Simulation summary

Compound & System & Method & Core-level Cu 2p3/2 binding energy (from the Fermi level, calibrated to one measured line) [eV] & Core-level Cu 2p3/2 binding-energy shift (relative to the substrate's own line) [eV] \\
\hline
clean (111) surface of copper & surface Cu atom (bonded to 9 Cu, and to N of the adsorbate; 0.1 Å above the adsorbate-free surface's top heavy atom; one of 3 alike) beside adsorbed atomic N, coverage 1.14 per nm² & RPBE ΔSCF on r2SCAN+rVV10 geometries & 932.79 & -0.02 \\